Calculations on MnFeNi2 in Pmmm, No. 47 with PW91 yield a magnetic moment of 0.0 μB/atom.
With DFT (PBE), we obtain for Hf5CN4 in R-3m a density of states within about 0.2 eV of the Fermi level of 0.274 states/eV per atom.
Calculations on AlTaO4 in I-4m2 with PBE0 yield a calculated band gap of 4.5 eV.
Calculations on Ca2PbF6 in P-3m1, No. 164 with DFT (PBEsol) (remark: doubtful: it includes the strain energy of another functional's geometry) yield a formation energy of -3.4 eV/atom.
With DFT (PBE), we obtain for CdZnS2 in P-4m2 (-0.5% biaxial strain in the (110) plane) a strain normal to the (110) plane of 0.647 %.
With DFT (PBEsol), we obtain for CaMg14Nb in P-6m2, No. 187 ((0001)-plane biaxial strain: -1.6%) a density of states within about 0.4 eV of the Fermi level of 0.617 states/eV per atom, an energy relative to the unstrained cell of 3.586 meV/atom and a mean in-plane stress, positive in tension of -1.615 GPa.
Calculations on ScIn2AlO6 in Cm, No. 8 ((010)-plane biaxial strain: -2%) with SevenNet-0+D3(BJ) (machine-learned potential) yield a volume of 12 Å³/atom.
With DFT (PBE), we obtain for HfTi in C2 a formation energy of 0.0 eV/atom.